First-principles data

Zn4V2O9 [P2_1], Va_V, site 2a at 0.14 0.17 0.0 / r2SCAN with HSE06 band edges (remark: further charges may be stable) / unpaired electrons (charge +1): 0.00 / unpaired electrons (charge 0): 1 / unpaired electrons (charge -1): 2 / unpaired electrons (charge -2): 1 / unpaired electrons (charge -4): 1 / unpaired electrons (charge -5): 0.00
CoAsS [Pmn2_1], Vac_Co / r2SCAN with HSE06 band edges (remark: further charges may be stable) / unpaired electrons (charge -1): 2 / unpaired electrons (charge -2): 1